HfZrC$_{2}$ (#164), neutral Vac$_{Zr}$ (site 1 of 2), 36-atom supercell by DFT-HSE06 -> density of states within about 0.4 eV of the Fermi level 0.240 states/eV per atom